Simulation summary

Crystal	Symmetry	System	Method	Remark	Result
amorphous mixed oxide of indium, gallium and zinc in the atomic proportions 1:3:6	-	O atom (bonded to 2 Ga and 2 Zn; 2.62 Å from the defect) at an O vacancy (charge +2; the missing O was bonded to 1 Ga and 3 Zn; nearest metals Zn at 2.1 Å, Zn at 2.4 Å, Ga at 2.5 Å, Ga at 2.9 Å and Zn at 3.2 Å)	LAK on r2SCAN geometries	such values missed their lab check; a learned potential made the glass; the structure isn't a minimum in HSE06; includes a lasting rearrangement of the glass	quadrupole coupling C_Q of ¹⁷O 3.30 MHz
CoSi (cobalt silicide)	P2_13, No. 198	exchange of a host Co atom with a neighboring Co vacancy, d = 2.7 Å, Δ(x, y, z) = (0.21, -0.29, 0.5) in fractional coordinates	PBEsol + a wind-force scattering model	the same calculation in r2SCAN missed its lab check; the scattering model may not suit this case; may be far off, as the crystal has few carriers; its sign is often wrong in transition metals	electron-wind coefficient K, the wind's effective charge times the resistivity (negative if pushed along the electron flow) (current along the jump) -532 μΩ cm
the Σ3 (33-1)/(1 1 13)[1-10] asymmetric tilt grain boundary in fcc Al	-	-	RPBE	the same calculation in r2SCAN missed its lab check; a lower structure may exist	grain boundary energy 0.319 J/m²
0.25 ML O(hcp)/Ru(0001)-(2×2)	-	C atom (bonded to F and 2 C, and to Ru of the surface; one of 2 alike) of intact adsorbed hexafluorobutadiene, areal coverage of 0.99 per square nanometer	RPBE ΔSCF on r2SCAN+rVV10 geometries	its lab check passed, but had no case like this; at best metastable, as a reacted form is lower; a bond of the surface opens	core-level C 1s binding energy (from the Fermi level, calibrated to one measured line) 286.00 eV
the Σ25 (710)[001] symmetric tilt grain boundary in bcc Ta	-	-	r²SCAN	not checked against measurements	work of separation to the crystal's plain, relaxed faces 4.37 J/m²; work of cleaving the perfect crystal on the boundary's planes 5.55 J/m²
coincidence interface of IrAl(110) with O-terminated α-quartz SiO2(0001)	-	lattices matched 10:6 by surface cells, in-plane rotation 0°, SiO2 lattice strained to fit by 1.4% and -0.6%	RPBE	not checked against measurements; an idealized interface; a lower structure may exist; the partner has distorted; the bare oxygen-rich face may have a lower form	work of cleaving inside the IrAl, leaving its interfacial layer attached 3.08 J/m²
intermetallic Li2AuIn	F-43m, No. 216	(110) surface orientation, in-plane transport direction orthogonal to [1-10], no grain boundaries, purely diffuse surface scattering	r2SCAN + a Boltzmann size-effect model	not checked against measurements; its bulk resistivity comes from a calculation that missed its lab check	square-wire resistivity at 295 K (5 nm wide) 28.9 μΩ cm; square-wire resistivity at 295 K (10 nm wide) 18.8 μΩ cm; square-wire resistivity at 295 K (20 nm wide) 13.7 μΩ cm
methylated amorphous SiO2 (a model of SiOCH), with 2.8 Si-CH3 and 1.4 OH per nm²	-	reaction O-H* + PH2(tBu) → O-PH(tBu)* + H2 (PH2(tBu) = (tert-butyl)phosphine), 1.45 nm² cell	r2SCAN+rVV10	one patch of a glass that a learned potential made; the slab may have a lower form	Bader charge of the reacting O atom at the transition state -1.43 e; Bader charge of the reacting P atom at the transition state 1.39 e